Simulation summary

Formula, Space group, Method, Result
CdSeS, P213, r²SCAN+rVV10, G 25 GPa; tensile modulus 66 GPa
RbLi2I2Br, Imm2, r2SCAN, V/N 36.0 A^3/atom
Mg3ZnO4, Pm-3m, r2SCAN, density 4.46 g/cm3; decomposition energy (negative if stable) 22 meV per atom; E_coh per atom 4.86 eV atom⁻¹
Hg8ZrTi7O24, R3, r²SCANh, high-frequency relative permittivity 6.33; frequency of the lowest Γ-point optical mode -16 cm-1; max. Gamma-point phonon frequency (incl. LO/TO splitting) 829 cm-1